DFT (PBEsol) predicts that Ni substituting for V in Ta4VN5 [P-6m2] (1 in 4) has a density of states within about 0.4 eV of the Fermi level of 0.249 states/eV per atom, a spin polarisation near the Fermi level of 0.75 %, a net spin moment of the cell of 0.728 μB and a largest spin moment on one atom of 0.417 μB.
PBEsol+DMFT predicts that Co incorporated on the Ir sublattice (CoIr) in Y3Ir2Pd [Cmmm] (dopant: Co, 25%) has a largest lasting moment of a d shell in the paramagnet of 0.841 μB and a largest instantaneous moment of a d shell of 1.601 μB.
r²SCAN+rVV10 predicts that a (110) slab of CsCl-type ScCo (film thickness 13.0 Å) has a net moment of 0.20 μB/atom.
DFT (r2SCAN) gives the (11-20) surface of BaZrP2 [R-3m] (5.9 Å film) a mean distance to the nearest neighbour of 2.729 Å, a distance between the film's outermost nuclei of 4.654 Å and a shortest distance between two atoms of 2.531 Å.
v2-sregTM gives the (110) surface of ThSb [Pm-3m] (8.1 Å film) a work function of 3.61 eV.
DFT-LDA gives the (10-10) surface of MgScGa [P-62m] (18.1 Å film) (remark: doubtful: it includes the strain energy of another functional's geometry) a surface energy of 1.52 J/m2.
DFT (r2SCAN) gives neutral Hf on the Ti site (HfTi) (site 2 of 2) in HfTi4MoN6 [C2/m] (36 atoms per supercell) a mean outward shift of the defect site's first shell of neighbours of 0.053 Å and a largest shift of a host atom of 0.139 Å.
DFT-LDA predicts that neutral H at an interstitial site (H_i) in CrAl [P4/nmm] (in the aluminum-rich limit, using a cell of 32 atoms) (remark: doubtful: it includes the strain energy of another functional's geometry) has a defect formation energy of -0.39 eV.